First-principles data

Q: What does r²SCAN give for Zr5Y (P-62m, no. 189)?
A: The density is 6.11 g/cm3, the ΔE vs. competing phases is 48 meV/atom, the cohesion energy is 5.38 eV per atom and the DOS at E_F is 0.69 per eV per atom.

Task: estimate the r²SCAN+rVV10 result for a (001)-oriented surface of Bi5In4Ba5 (P4nc, no. 104).
Answer: surface formation energy 0.5 J/m^2